First-principles data

rhombohedral Y4ScIn2 (space group R-3m, No. 166) | DFT (r2SCAN) | Y 4d PDOS per atom integrated over occupied states: 2.1 | occupied Y 4d band center relative to the Fermi level: -1.29 eV | Sc 3d PDOS per atom integrated over occupied states: 1.7 | occupied Sc 3d band center relative to the Fermi level: -0.97 eV | In 5s PDOS per atom integrated over occupied states: 1.2 | occupied In 5s band center relative to the Fermi level: -5.84 eV
monoclinic YPd2Au6 (space group C2/m, No. 12) | DFT (r2SCAN) | Y 4d PDOS per atom integrated over occupied states: 2.1 | occupied Y 4d band center relative to the Fermi level: -3.51 eV | Pd 4d PDOS per atom integrated over occupied states: 9.4 | occupied Pd 4d band center relative to the Fermi level: -2.56 eV | Au 5d PDOS per atom integrated over occupied states: 9.7 | occupied Au 5d band center relative to the Fermi level: -4.48 eV